At the r2SCAN+rVV10 level, TiAlB4 (P6/mmm, hexagonal) (1 + 1 superlattice) (remark: doubtful: it includes the strain energy of another functional's geometry) shows a ΔE_f of -0.53 eV atom⁻¹.

According to r2SCAN, Zn2InGaP2O2 (Pm, monoclinic) (1 + 1 superlattice) has a ΔE_f of -0.87 eV atom⁻¹.